- NbOF3 in Imm2: r2SCAN+rVV10 D_calc 4.30 g/cm3, energy relative to competing phases 71 meV per atom, E_coh 5.67 eV/atom
- Ga3AlO4F4 in C2: optB86b-vdW E_f -2.57 eV/atom